HgAg2GeTe4 (I-4), (001) plane strained biaxially by +1.5%; LDA; atomic volume 31 A^3/atom
Ba-Pd-Sn compound BaPd2Sn2 (C2/m), [100] axis strained uniaxially by +2.4%; MACE-MPA-0 (machine-learned potential); atomic volume 26 A^3/atom
cobalt hafnium zirconium silicide (Co4HfZrSi4) (Cmmm); mBEEF; atomic volume 13 A^3/atom
cesium indium selenide (CsInSe2) (C2/c); optB88-vdW; atomic volume 37 A^3/atom